HISS gives a C vacancy near the interface of SiO2 on 4H-SiC(11-20) (0.8 Å into the 4H-SiC from interface 2, at a site bonded to 1 O + 3 Si) (remark: one site in one model; not converged with the cell's size; a charge may be bound only by the small cell; an unsure charge correction; the same calculation in HSE06 missed its lab check) a thermodynamic transition level ε(-3/-4) relative to the 4H-SiC valence band maximum of 3.61 eV.